DFT results

When a Zn atom (bonded to 5 O; to 4 O without the defect; 3.70 Å from the defect) at an O vacancy (charge +2; the missing O was bonded to 1 In, 1 Ga and 2 Zn; nearest metals Zn at 1.6 Å, In at 2.3 Å, Zn at 2.3 Å, Ga at 2.7 Å and In at 3.4 Å) in a-InGaZnO4 obtained at a quenching rate of 270 K ps⁻¹ is calculated with r2SCAN (remark: not checked against measurements; a learned potential made the glass; without the cell's charged background, about 0.2 eV higher per unit of positive charge; with the core hole its sign may differ), the initial-state Zn 1s core-level binding energy shift relative to the Zn average in the defect-free film is -0.15 eV and the ΔE_B(Zn 1s, initial state) with respect to the same site in the defect-free cell is 0.07 eV.